DFT results

| Compound | Symmetry | Theory | Result |
|---|---|---|---|
| Au2TaAl | P4mm | r2SCAN | abs. cross section per particle volume (small sphere in water, 400–700 nm) 13 μm²/μm³; abs. cross section per particle volume (small sphere in water, 700–1350 nm) 5.5 μm²/μm³ |
| orthorhombic BaSrYBiO6 | #16 | r2SCAN | volume per atom 15.4 Å^3/atom |
| monoclinic K2USnTe4 | #10 | r2SCAN+rVV10 | mean atoms-in-molecules (AIM) charge on K 0.79 e; mean atoms-in-molecules (AIM) charge on U 1.78 e; mean atoms-in-molecules (AIM) charge on Sn 0.77 e; mean atoms-in-molecules (AIM) charge on Te -1.04 e |
| monoclinic C6H4Ag2N2O5 | #14 | r2SCAN+rVV10 | 2p-projected electron count per N site in the occupied bands 3.3; centroid of the occupied N 2p PDOS (E_VBM = 0) -5.51 eV; 1s-projected electron count per H site in the occupied bands 0.5; centroid of the occupied H 1s PDOS (E_VBM = 0) -7.51 eV |